Simulation summary

compound	space group	system	theory	volume [Å³/atom]
Ga2Al2Sb3As	R3m	-	PBEsol	27.5
ZnSiN2	R3m	at 15 GPa	PBEsol	9.7